Calculated properties

LuCuZnAs$_2$ (P3m1), (11$\bar{2}$0)-oriented surface, 8.1 Å slab by r2SCAN → CBM depth below vacuum 3.43 eV